Computed values

At the vdW-DF-cx level, In6SnP4As2Sb in C2 (far pair) (remark: doubtful: it includes the strain energy of another functional's geometry) shows a pair interaction energy (negative = attractive) of 0.056 eV. At the LDA level, the (11-20) surface of Bi2YLa in R-3m (film thickness 6.8 Å) (remark: doubtful: it includes the strain energy of another functional's geometry) shows a surface energy γ of 1.1 J/m^2. According to PBEsol, Ag4Pt3Rh4Pd in Cm has a bulk modulus B0 of 210 GPa. At the HISS+SOC level, the (110) surface of BiAlTe3 in P21/m (11.1 Å film) (remark: doubtful: it includes the strain energy of another functional's geometry) shows a surface energy γ of 0.1 J/m^2. According to r2SCAN, the (110) surface of RhTlFr2F6 in Fm-3m (film thickness 6.5 Å) has an ionisation energy of 5.0 eV. At the HSE06 level, Ta3NbO6 in P-1 shows a calculated bandgap of 1.0 eV. According to r2SCAN, the (100) surface of MnNaRb2F6 in I4/mmm (film thickness 5.9 Å) has a maximum site-projected spin moment of 3.386 μB. According to r2SCAN, Ag2PtPdO4 in P2/m has a θD^el of 284.2 K.